Computed values

BEEF-vdW predicts that orthorhombic BaSrNi2Si2 (Imma) has a mean atomic volume of 25 Å³/atom.